ordered NiGe0.5Si0.5 (space group Pmc2_1)
functional: PBEsol
atomic volume: 12.5 Å³ per atom

ordered Zr0.25Ti0.75Si2 (space group Amm2)
functional: PET-MAD-S 1.6 (machine-learned potential)
atomic volume: 14.8 Å³ per atom

NiAu2InSn (space group P3m1)
functional: PET-OMat-S (machine-learned potential)
atomic volume: 20.5 Å³ per atom

PbTaO3 (space group Pm-3m)
functional: SCAN
atomic volume: 13.2 Å³ per atom

CoAl (space group Cm), +2% biaxial strain in the (010) plane
functional: SevenNet-0 (machine-learned potential)
atomic volume: 12.4 Å³ per atom

Ti4Nb4C5 (space group Cm)
functional: PBE
atomic volume: 12.9 Å³ per atom

In2Al8P5Sb5 (space group Cm)
functional: r²SCAN
atomic volume: 25.6 Å³ per atom

Al2NP (space group P3m1), +2.4% biaxial strain in the (0001) plane
functional: RPBE
atomic volume: 16.2 Å³ per atom